{"compound": "Cl_O in amorphous In-Ga-Zn-O (In:Ga:Zn = 1:3:2)", "system": "O site originally coordinated by Ga (1.85 Å) and two In (2.09 and 2.09 Å)", "method": "DD-PBE0", "remark": "a learned potential made the glass; not checked against measurements; one site in one model", "reaction energy for filling the oxygen vacancy with ½Cl₂ (charge state 0 → +1, Fermi level at the CBM, negative if favorable) [eV]": -0.43, "reaction energy for filling the oxygen vacancy with ½Cl₂ (charge state +2 → +1, Fermi level at the CBM, negative if favorable) [eV]": -1.55}
{"compound": "chlorine incorporated in place of oxygen in an amorphous InGaZnO₄ network quenched at 3 kelvin per picosecond", "system": "O site originally coordinated by Ga (1.84 Å) and two In (2.06 and 2.12 Å)", "method": "HSE06 (relaxed in HSE06)", "remark": "a learned potential made the glass; not checked against measurements; one site in one model", "reaction energy for filling the oxygen vacancy with ½Cl₂ (charge state 0 → +1, Fermi level at the CBM, negative if favorable) [eV]": -1.21, "reaction energy for filling the oxygen vacancy with ½Cl₂ (charge state +2 → +1, Fermi level at the CBM, negative if favorable) [eV]": -1.38}
{"compound": "N_O in amorphous In-Ga-Zn-O (In:Ga:Zn = 3:2:1)", "system": "at an O position whose bonds measured 1.85 and 1.97 Å to Ga and 2.25 and 2.63 Å to In before the defect was created", "method": "HSE06", "remark": "a learned potential made the glass; not checked against measurements, and a related check on crystals missed; one site in one model; includes a lasting rearrangement of the glass", "reaction energy for filling the oxygen vacancy with ½N₂ (charge state 0 → -1, Fermi level at the CBM, negative if favorable) [eV]": -0.37, "reaction energy for filling the oxygen vacancy with ½N₂ (charge state +2 → -1, Fermi level at the CBM, negative if favorable) [eV]": -0.13}
{"compound": "Cl_O in amorphous Ga-Zn oxide (Ga:Zn = 2:1)", "system": "at an O site with original Ga–O bond lengths of 1.84, 1.86 and 1.87 Å", "method": "HSE06 (relaxed in HSE06)", "remark": "a learned potential made the glass; not checked against measurements; one site in one model", "reaction energy for filling the oxygen vacancy with ½Cl₂ (charge state 0 → +1, Fermi level at the CBM, negative if favorable) [eV]": -0.62, "reaction energy for filling the oxygen vacancy with ½Cl₂ (charge state +2 → +1, Fermi level at the CBM, negative if favorable) [eV]": -2.49}
{"compound": "N_O in amorphous In-Ga oxide (In:Ga = 3:1)", "system": "at an O site with original In–O bond lengths of 2.06, 2.07 and 2.10 Å", "method": "DD-PBE0", "remark": "a learned potential made the glass; not checked against measurements, and a related check on crystals missed; one site in one model", "reaction energy for filling the oxygen vacancy with ½N₂ (charge state 0 → -1, Fermi level at the CBM, negative if favorable) [eV]": 1.38, "reaction energy for filling the oxygen vacancy with ½N₂ (charge state +2 → -1, Fermi level at the CBM, negative if favorable) [eV]": 1.40}
{"compound": "F_O in amorphous In-Ga-Zn-O (In:Ga:Zn = 1:4:1)", "system": "on O site, pre-defect bond distances to Ga/Zn/In = 1.82/1.96/2.08 Å", "method": "HSE06", "remark": "a learned potential made the glass; not checked against measurements; one site in one model", "reaction energy for filling the oxygen vacancy with ½F₂ (charge state 0 → +1, Fermi level at the CBM, negative if favorable) [eV]": -3.72, "reaction energy for filling the oxygen vacancy with ½F₂ (charge state +2 → +1, Fermi level at the CBM, negative if favorable) [eV]": -5.43}
{"compound": "F_O in amorphous In-Zn oxide (In:Zn = 1:1)", "system": "at the oxygen position bound to zinc at 1.92, 1.96 and 2.04 Å and to indium at 2.21 Å before defect formation", "method": "HSE06", "remark": "a learned potential made the glass; not checked against measurements; one site in one model; includes a lasting rearrangement of the glass", "reaction energy for filling the oxygen vacancy with ½F₂ (charge state 0 → +1, Fermi level at the CBM, negative if favorable) [eV]": -4.89, "reaction energy for filling the oxygen vacancy with ½F₂ (charge state +2 → +1, Fermi level at the CBM, negative if favorable) [eV]": -4.05}
{"compound": "Cl_O in amorphous In-Zn oxide (In:Zn = 5:1)", "system": "O site originally coordinated by Zn (1.93 Å) and two In (2.10 and 2.14 Å)", "method": "HISS", "remark": "a learned potential made the glass; not checked against measurements; one site in one model", "reaction energy for filling the oxygen vacancy with ½Cl₂ (charge state 0 → +1, Fermi level at the CBM, negative if favorable) [eV]": -2.94, "reaction energy for filling the oxygen vacancy with ½Cl₂ (charge state +2 → +1, Fermi level at the CBM, negative if favorable) [eV]": -2.05}
{"compound": "F_O in amorphous In-Ga oxide (In:Ga = 1:2)", "system": "in place of an O atom that was bonded to four Ga atoms at 1.88, 1.94, 2.03 and 2.07 Å", "method": "r²SCAN", "remark": "a learned potential made the glass; not checked against measurements; one site in one model", "reaction energy for filling the oxygen vacancy with ½F₂ (charge state 0 → +1, Fermi level at the CBM, negative if favorable) [eV]": -4.32, "reaction energy for filling the oxygen vacancy with ½F₂ (charge state +2 → +1, Fermi level at the CBM, negative if favorable) [eV]": -4.37}
{"compound": "Cl_O in amorphous In-Ga-Zn-O (In:Ga:Zn = 1:3:6)", "system": "O site originally coordinated by Ga (1.82 Å) and two Zn (1.87 and 1.94 Å)", "method": "r²SCAN", "remark": "a learned potential made the glass; not checked against measurements; one site in one model", "reaction energy for filling the oxygen vacancy with ½Cl₂ (charge state 0 → +1, Fermi level at the CBM, negative if favorable) [eV]": -1.37, "reaction energy for filling the oxygen vacancy with ½Cl₂ (charge state +2 → +1, Fermi level at the CBM, negative if favorable) [eV]": -2.04}
{"compound": "F_O in amorphous In-Ga-Zn-O (In:Ga:Zn = 1:1:2)", "system": "at an O position whose bonds measured 1.97 and 2.07 Å to Zn and 2.13 and 2.29 Å to In before the defect was created", "method": "HISS", "remark": "a learned potential made the glass; not checked against measurements; one site in one model", "reaction energy for filling the oxygen vacancy with ½F₂ (charge state 0 → +1, Fermi level at the CBM, negative if favorable) [eV]": -4.43, "reaction energy for filling the oxygen vacancy with ½F₂ (charge state +2 → +1, Fermi level at the CBM, negative if favorable) [eV]": -6.00}
{"compound": "F on O's site in amorphous In-Ga-Zn oxide (In:Ga:Zn = 10:1:1)", "system": "at an O site originally bonded to In at 2.09 Å, In at 2.15 Å, In at 2.18 Å", "method": "r²SCAN", "remark": "a learned potential made the glass; not checked against measurements; one site in one model", "reaction energy for filling the oxygen vacancy with ½F₂ (charge state 0 → +1, Fermi level at the CBM, negative if favorable) [eV]": -5.08, "reaction energy for filling the oxygen vacancy with ½F₂ (charge state +2 → +1, Fermi level at the CBM, negative if favorable) [eV]": -4.45}
{"compound": "N_O in amorphous Ga-Zn oxide (Ga:Zn = 1:5)", "system": "mean over 4 sites with 4 Zn around the replaced O", "method": "HSE06", "remark": "a learned potential made the glass; not checked against measurements, and a related check on crystals missed", "reaction energy for filling the oxygen vacancy with ½N₂ (charge state 0 → -1, Fermi level at the CBM, negative if favorable) [eV]": 0.18, "reaction energy for filling the oxygen vacancy with ½N₂ (charge state +2 → -1, Fermi level at the CBM, negative if favorable) [eV]": -0.82}
{"compound": "N_O in amorphous In-Zn oxide (In:Zn = 2:1)", "system": "in place of an O atom that was bonded to four In atoms at 2.05, 2.10, 2.20 and 2.34 Å", "method": "HISS", "remark": "a learned potential made the glass; not checked against measurements, and a related check on crystals missed; one site in one model", "reaction energy for filling the oxygen vacancy with ½N₂ (charge state 0 → -1, Fermi level at the CBM, negative if favorable) [eV]": 1.56, "reaction energy for filling the oxygen vacancy with ½N₂ (charge state +2 → -1, Fermi level at the CBM, negative if favorable) [eV]": 2.89}
{"compound": "N_O in amorphous In-Ga-Zn-O (In:Ga:Zn = 3:1:1)", "system": "fourfold O site in the pristine host, with Zn at 2.07 Å and In at 2.12, 2.16 and 2.22 Å", "method": "r²SCAN", "remark": "a learned potential made the glass; not checked against measurements, and a related check on crystals missed; one site in one model", "reaction energy for filling the oxygen vacancy with ½N₂ (charge state 0 → -1, Fermi level at the CBM, negative if favorable) [eV]": 0.27, "reaction energy for filling the oxygen vacancy with ½N₂ (charge state +2 → -1, Fermi level at the CBM, negative if favorable) [eV]": 0.56}
{"compound": "single N-for-O substitution in amorphous-phase Ga₂O₃", "system": "at an O site with original Ga–O bond lengths of 1.79, 1.86 and 1.98 Å", "method": "HISS", "remark": "a learned potential made the glass; not checked against measurements, and a related check on crystals missed; one site in one model", "reaction energy for filling the oxygen vacancy with ½N₂ (charge state 0 → -1, Fermi level at the CBM, negative if favorable) [eV]": -1.07, "reaction energy for filling the oxygen vacancy with ½N₂ (charge state +2 → -1, Fermi level at the CBM, negative if favorable) [eV]": -4.36}
{"compound": "N on O's site in amorphous In-Zn oxide (In:Zn = 1:2)", "system": "at an O site originally bonded to Zn at 1.96 Å, Zn at 2.03 Å, In at 2.06 Å, In at 2.46 Å", "method": "r²SCAN", "remark": "a learned potential made the glass; not checked against measurements, and a related check on crystals missed; one site in one model", "reaction energy for filling the oxygen vacancy with ½N₂ (charge state 0 → -1, Fermi level at the CBM, negative if favorable) [eV]": 1.46, "reaction energy for filling the oxygen vacancy with ½N₂ (charge state +2 → -1, Fermi level at the CBM, negative if favorable) [eV]": -0.14}
{"compound": "F_O in amorphous Ga-Zn oxide (Ga:Zn = 5:1)", "system": "at an O site with original Ga–O bond lengths of 1.83, 1.84 and 1.92 Å", "method": "r²SCAN", "remark": "a learned potential made the glass; not checked against measurements; one site in one model", "reaction energy for filling the oxygen vacancy with ½F₂ (charge state 0 → +1, Fermi level at the CBM, negative if favorable) [eV]": -2.94, "reaction energy for filling the oxygen vacancy with ½F₂ (charge state +2 → +1, Fermi level at the CBM, negative if favorable) [eV]": -4.94}
{"compound": "single F-for-O substitution in amorphous-phase In₂O₃", "system": "in place of an O atom that was bonded to four In atoms at 2.09, 2.14, 2.21 and 2.27 Å", "method": "DD-PBE0", "remark": "a learned potential made the glass; not checked against measurements; one site in one model", "reaction energy for filling the oxygen vacancy with ½F₂ (charge state 0 → +1, Fermi level at the CBM, negative if favorable) [eV]": -4.51, "reaction energy for filling the oxygen vacancy with ½F₂ (charge state +2 → +1, Fermi level at the CBM, negative if favorable) [eV]": -4.46}
{"compound": "N_O in amorphous In-Ga-Zn-O (In:Ga:Zn = 4:2:3)", "system": "at an O site with original In–O bond lengths of 2.07, 2.10 and 2.17 Å", "method": "DD-PBE0", "remark": "a learned potential made the glass; not checked against measurements, and a related check on crystals missed; one site in one model", "reaction energy for filling the oxygen vacancy with ½N₂ (charge state 0 → -1, Fermi level at the CBM, negative if favorable) [eV]": 1.19, "reaction energy for filling the oxygen vacancy with ½N₂ (charge state +2 → -1, Fermi level at the CBM, negative if favorable) [eV]": 0.65}
{"compound": "N_O in amorphous In-Zn oxide (In:Zn = 1:5)", "system": "in place of an O atom that was bonded to four Zn atoms at 1.93, 1.99, 2.04 and 2.07 Å", "method": "r²SCAN", "remark": "a learned potential made the glass; not checked against measurements, and a related check on crystals missed; one site in one model; in a larger cell the conduction band may take its electrons", "reaction energy for filling the oxygen vacancy with ½N₂ (charge state 0 → -1, Fermi level at the CBM, negative if favorable) [eV]": 0.88, "reaction energy for filling the oxygen vacancy with ½N₂ (charge state +2 → -1, Fermi level at the CBM, negative if favorable) [eV]": 2.11}
{"compound": "N_O in amorphous In-Ga oxide (In:Ga = 2:1)", "system": "at an O position whose bonds measured 1.87 and 1.89 Å to Ga and 2.41 and 2.47 Å to In before the defect was created", "method": "HISS", "remark": "a learned potential made the glass; not checked against measurements, and a related check on crystals missed; one site in one model", "reaction energy for filling the oxygen vacancy with ½N₂ (charge state 0 → -1, Fermi level at the CBM, negative if favorable) [eV]": -1.97, "reaction energy for filling the oxygen vacancy with ½N₂ (charge state +2 → -1, Fermi level at the CBM, negative if favorable) [eV]": -2.11}
{"compound": "F_O in amorphous In-Ga oxide (In:Ga = 1:5)", "system": "at an O site with original Ga–O bond lengths of 1.85, 1.90 and 1.91 Å", "method": "HSE06", "remark": "a learned potential made the glass; not checked against measurements; one site in one model", "reaction energy for filling the oxygen vacancy with ½F₂ (charge state 0 → +1, Fermi level at the CBM, negative if favorable) [eV]": -3.67, "reaction energy for filling the oxygen vacancy with ½F₂ (charge state +2 → +1, Fermi level at the CBM, negative if favorable) [eV]": -4.21}
{"compound": "N_O in amorphous In-Ga-Zn-O (In:Ga:Zn = 1:1:4)", "system": "at an O position whose bonds measured 1.84 and 1.88 Å to Ga and 2.02 and 2.25 Å to Zn before the defect was created", "method": "DD-PBE0", "remark": "a learned potential made the glass; not checked against measurements, and a related check on crystals missed; one site in one model; includes a lasting rearrangement of the glass", "reaction energy for filling the oxygen vacancy with ½N₂ (charge state 0 → -1, Fermi level at the CBM, negative if favorable) [eV]": -0.30, "reaction energy for filling the oxygen vacancy with ½N₂ (charge state +2 → -1, Fermi level at the CBM, negative if favorable) [eV]": -1.31}